DFT results

Crystal  Space group  System  Functional  Result
Ti2Ir3Al(310) surface  #12  -  r2SCAN  work function 4.63 eV
cubic double perovskite Ba2ScTaO6  -  -  HSE06  net magnetic moment μ 0.00 μB/atom
Sr(NO3)2  Pa-3  -  r2SCAN+rVV10  area-averaged γ of the equilibrium crystal shape (ECS) 0.38 J m-2; Wulff area ratio A_{hkl}/A_total for the dominant form 59 %; flatness of the equilibrium crystal shape 1; elongation of the equilibrium crystal shape 1; equilibrium morphology sphericity 0.93; formation energy at a particle size of 5 nm -1.192 eV atom⁻¹
CuGa35N36  #156  -  r2SCAN  net magnetic moment μ 0.00 μB/atom
Ca9As2S6  #62  -  r2SCAN  net magnetic moment μ 0.00 μB/atom
NiIr3Si4  P21/m  -  r2SCAN  heat of formation -0.68 eV atom⁻¹
Li3Pr2(BO3)3(100) surface  #14  alt. termination  r2SCAN  surface energy γ 0.92 J m-2
YAlSi2(01-12) surface  #164  -  r2SCAN  surface energy γ 0.78 J m-2